Calculated properties

* gaseous BFCl2, name: dichlorofluoroborane: binary-encounter-Bethe (BEB) theory on G0W0 levels//ωB97X-D3(BJ) (remark: not checked against measurements) E(σ_max) for electron-impact ionization 80 eV
* indium gallium oxide (amorphous, 1 In per 5 Ga), O atom (bonded to 3 Ga; 3.21 Å from the defect) at an O vacancy holding one H (charge +1; as H on metal; the missing O was bonded to 1 In and 2 Ga; nearest metals Ga at 1.7 Å, In at 2.1 Å, Ga at 2.3 Å, Ga at 3.2 Å and Ga at 3.4 Å): HSE06 on r2SCAN geometries (remark: such values missed their lab check; a learned potential made the glass) ¹⁷O quadrupole coupling constant (C_Q) 4.90 MHz
* wurtzite AlN [P63mc], Zn on Al's site next to interstitial H, charge +1, spin 1/2, about Cs symmetry, nucleus: Al with 4 N at 1.88 to 1.90 Å, 4.94 Å from the atom with the most spin, mean of 2 alike: PBEsol on HSE06 geometries (remark: rough, as it's sensitive to the k-mesh; the isotropic part lacks core polarization) isotropic component of the aluminum-27 hyperfine interaction -3.40 MHz, ²⁷Al anisotropic hyperfine constant b (A∥ = a + 2b) 1.82 MHz
* the reaction tmeda* → CH3N(CH3)CH2CH2* + N(CH3)2* on Al-terminated Ni2Al3(10-11), tmeda: tetramethylethylenediamine: RPBE//rev-vdW-DF2 activation barrier relative to the adsorbed reactant 1.10 eV, transition-state energy relative to the gas-phase reactant 0.92 eV